Formula & Case & Theory & Remark & Work function [eV] \\
\hline
MoS2 & sheet & LDA & doubtful & 5.28 \\
GeIn$_{2}$Te$_{4}$ & nanosheet, -0.75% biaxial strain in its plane & r²SCAN & - & 5.28 \\
WSeTe & sheet & GGA-PBEsol & doubtful & 4.61 \\
TiVTe$_{4}$ (titanium vanadium telluride) & nanosheet & HSE06 & doubtful: this k-mesh is coarse for a metal & 5.01 \\
HfSnSe4 & sheet, +2% uniaxial strain along a shortest lattice vector & optB86b-vdW & - & 6.11 \\
Nb3WS4Se4 & sheet & LDA & doubtful & 5.79 \\
AsPSe$_{2}$Te & nanosheet, +6% uniaxial strain in its plane, at right angles to a shortest lattice vector & revPBE+D3(BJ) & doubtful & 4.52 \\
Ta2V2Se3STe4 & sheet & GGA-PBE & - & 5.04 \\
Mg$_{3}$CuCl$_{8}$ (magnesium copper chloride) & nanosheet, +1.6% biaxial strain in its plane & GGA-PBEsol & - & 7.13 \\
HfTaSe2Te2 & sheet, +2% uniaxial strain along a shortest lattice vector & GGA-PBEsol & doubtful & 4.43 \\
ZrTiP2Cl2 & sheet & GGA-PBEsol & doubtful & 5.53 \\
NbMoTe$_{4}$ (niobium molybdenum telluride) & nanosheet, +1% biaxial strain in its plane & GGA-PBE & - & 4.84 \\
ReMoTe$_{4}$ (rhenium molybdenum telluride) & nanosheet & rev-vdW-DF2 & - & 4.42 \\
S$_{5}$Te$_{3}$W$_{4}$ & nanosheet, +1.5% biaxial strain in its plane & GGA-PBEsol & doubtful & 5.19 \\
Ga$_{2}$SeTe$_{2}$ & nanosheet & LDA & doubtful & 5.57 \\
Bi$_{2}$GeSe$_{2}$Te$_{2}$ & nanosheet & GGA-PBE & doubtful & 4.51 \\
NbSSe & sheet & GGA-PBEsol & doubtful & 5.86 \\
HfPbPBr & sheet & r²SCAN & - & 4.09 \\
Hf$_{3}$SSe$_{7}$V & nanosheet & GGA-PBEsol & - & 5.52 \\
PdTa2S3Se3 & sheet, +2.4% uniaxial strain in its plane, at right angles to a shortest lattice vector & GGA-PBEsol & doubtful & 5.48 \\
Bi$_{2}$I$_{2}$Te & nanosheet & r²SCAN & - & 4.55 \\
ZrSnSe$_{4}$ (zirconium tin selenide) & nanosheet & GGA-PBE & - & 5.78 \\
Nb$_{2}$SSe$_{7}$Ta$_{2}$ & nanosheet & LDA & doubtful & 5.09 \\
CrTe2 & sheet, -0.8% uniaxial strain along a shortest lattice vector & GGA-PBE & - & 5.02 \\
BrNW & nanosheet & LDA & doubtful & 5.43 \\
AlGa$_{2}$Sb$_{3}$Te$_{9}$ & nanosheet & GGA-PBE & doubtful & 5.01 \\
TaS$_{2}$ (tantalum sulfide) & nanosheet, on the lattice of TaSe2 & LDA & - & 6.27 \\
NbS$_{2}$ (niobium sulfide) & nanosheet, -3% uniaxial strain in its plane, at right angles to a shortest lattice vector & LDA & - & 6.35 \\
HfSnS2Se2 & sheet, -1.6% biaxial strain in its plane & vdW-DF-C09 & - & 6.00 \\
C & nanosheet, +3% uniaxial strain along a shortest lattice vector & LDA & doubtful & 4.59 \\
TaTe2 & sheet, on the lattice of PtTe2 & r²SCAN & - & 4.67 \\
ReSSe & nanosheet & GGA-PBEsol & doubtful & 4.17 \\